Computed values

| Compound | Symmetry | System | Theory | Remark | Result |
|---|---|---|---|---|---|
| Ba2V2Se2OF2 | I4/mmm | - | MACE-MPA-0 (machine-learned potential) | not the ground state | volume 20.4 Å³ per atom |
| Be4CdTe5 | No. 119 | - | TM | - | hole mass (harmonic mean over directions) 0.342 m_e |
| Ni8LiCu3 | No. 164 | - | GGA-PBEsol | - | magnetic moment 0.27 μB per atom |
| LaMn2Ge2N | No. 65 | (001) plane strained biaxially by -1% | r²SCAN | - | volume 15.8 Å³ per atom |
| CoPtCu10 | No. 12 | at a pressure of 6 GPa | GGA-PBEsol | without LO-TO splitting | highest zone-center phonon 287 cm⁻¹ |
| TaNb3Au2 | Amm2 | on the lattice of TaMo3Au2 | r²SCAN | - | theoretical band gap 0.00 eV |
| Ir5CuAl4 | No. 123 | - | WC | - | density of states within about 0.2 eV of the Fermi level 0.273 states/eV per atom |
| MgCuInTe3 | No. 8 | - | HISS | - | hole mass (harmonic mean over directions) 0.331 m_e |
| VW | No. 67 | - | r²SCAN | - | density 13.28 g/cm³; mean distance to the nearest neighbour 2.583 Å; lattice constant a 3.111 Å; lattice constant b 4.428 Å; lattice constant c 8.524 Å; mean distance from the V site to its 14 nearest neighbours 2.820 Å |
| Y2S2Te | No. 164 | - | optB88-vdW | without LO-TO splitting | highest zone-center phonon 290 cm⁻¹ |
| BeAg2SiTe4 | No. 121 | - | r²SCAN | - | formation energy -0.14 eV per atom |
| YCu3Al2 | No. 65 | - | r²SCAN | - | phonon-limited resistivity at 300 K 11.0 μΩ cm |